With OFR2, we obtain for trigonal BiSeBr (bismuth selenide bromide) in P3m1 a strong-absorption onset (α = 10 μm⁻¹) of 2.356 eV, a spectral reflectance at 589 nm of 34.23 %, an index of refraction at 589 nm of 3.793, an extinction coefficient k at 589 nm of 0.307, an index of refraction at 193 nm of 0.625 and an extinction coefficient k at 193 nm of 1.474.

Calculations on double perovskite tricalcium tungstate ([100] axis strained uniaxially by +2.4%) with HSE06 yield a strong-absorption onset (α = 10 μm⁻¹) of 5.006 eV, a spectral reflectance at 589 nm of 11.97 %, an index of refraction at 589 nm of 2.058, an extinction coefficient k at 589 nm of 0.000, an index of refraction at 193 nm of 1.771 and an extinction coefficient k at 193 nm of 1.541.

Calculations on cubic ytterbium iron hydride Yb2FeH6 in Fm-3m with HSE06 yield a strong-absorption onset (α = 10 μm⁻¹) of 5.492 eV, a spectral reflectance at 589 nm of 11.94 %, an index of refraction at 589 nm of 2.056, an extinction coefficient k at 589 nm of 0.000, an index of refraction at 193 nm of 2.790 and an extinction coefficient k at 193 nm of 0.387.

Calculations on tetragonal Li2BaSiO4 (barium lithium orthosilicate) in I-42m (under biaxial strain of +1% in the (100) plane) with evGW@r2SCAN yield a strong-absorption onset (α = 10 μm⁻¹) of 8.928 eV, a spectral reflectance at 589 nm of 5.898 %, an index of refraction at 589 nm of 1.641, an extinction coefficient k at 589 nm of 0.000, an index of refraction at 193 nm of 1.782 and an extinction coefficient k at 193 nm of 0.000.

Measurements on PbS (Fm-3m) at ambient pressure find a refractive index of 3.91. Calculations on orthorhombic PbS (lead monosulfide) in Cmcm (at 8 GPa) with HSE06 yield a strong-absorption onset (α = 10 μm⁻¹) of 2.070 eV, a spectral reflectance at 589 nm of 43.72 %, an index of refraction at 589 nm of 4.847, an extinction coefficient k at 589 nm of 0.509, an index of refraction at 193 nm of 1.344 and an extinction coefficient k at 193 nm of 2.294.

Calculations on orthorhombic magnesium gallium telluride MgGa2Te4 in Ama2 with HSE06 yield a strong-absorption onset (α = 10 μm⁻¹) of 2.433 eV, a spectral reflectance at 589 nm of 28.09 %, an index of refraction at 589 nm of 3.239, an extinction coefficient k at 589 nm of 0.219, an index of refraction at 193 nm of 1.816 and an extinction coefficient k at 193 nm of 2.346.

With r2SCAN, we obtain for BaBi2HfO6 in R3 a strong-absorption onset (α = 10 μm⁻¹) of 3.494 eV, a spectral reflectance at 589 nm of 17.84 %, an index of refraction at 589 nm of 2.463, an extinction coefficient k at 589 nm of 0.000, an index of refraction at 193 nm of 2.041 and an extinction coefficient k at 193 nm of 1.438.

With HSE06, we obtain for tetragonal strontium lead oxide Sr3Pb5O8 in I4mm (in the Ba3Pb5O8 lattice) a strong-absorption onset (α = 10 μm⁻¹) of 3.189 eV, a spectral reflectance at 589 nm of 17.51 %, an index of refraction at 589 nm of 2.439, an extinction coefficient k at 589 nm of 0.000, an index of refraction at 193 nm of 1.970 and an extinction coefficient k at 193 nm of 1.569.

With r2SCAN, we obtain for monoclinic lead lanthanum niobium oxide Pb2LaNbO6 in C2/m a strong-absorption onset (α = 10 μm⁻¹) of 3.559 eV, a spectral reflectance at 589 nm of 19.57 %, an index of refraction at 589 nm of 2.587, an extinction coefficient k at 589 nm of 0.000, an index of refraction at 193 nm of 1.999 and an extinction coefficient k at 193 nm of 1.645.

With DD-RSH-CAM, we obtain for trigonal Ga2Al4P5As in P3m1 (under biaxial strain of -3% in the (0001) plane) a strong-absorption onset (α = 10 μm⁻¹) of 3.897 eV, a spectral reflectance at 589 nm of 24.59 %, an index of refraction at 589 nm of 2.967, an extinction coefficient k at 589 nm of 0.000, an index of refraction at 193 nm of 2.230 and an extinction coefficient k at 193 nm of 3.117.

With r2SCAN, we obtain for double perovskite strontium aluminum tantalate in Fm-3m a strong-absorption onset (α = 10 μm⁻¹) of 4.863 eV, a spectral reflectance at 589 nm of 12.63 %, an index of refraction at 589 nm of 2.103, an extinction coefficient k at 589 nm of 0.000 and an index of refraction at 193 nm of 1.638.

Calculations on MgLi2SiS4 in Aem2 with r2SCAN yield a strong-absorption onset (α = 10 μm⁻¹) of 3.750 eV, a spectral reflectance at 589 nm of 15.46 %, an index of refraction at 589 nm of 2.291, an extinction coefficient k at 589 nm of 0.095, an index of refraction at 193 nm of 2.376 and an extinction coefficient k at 193 nm of 1.282.